Computed values

We ran r²SCAN on tetragonal Ce₂ZnSb₄ in P4̄m2, No. 115 and found that its bulk modulus B is 58 GPa.
When TlBiP2Se6 in P21/c is calculated with r²SCAN+rVV10, the bulk modulus B is 25 GPa.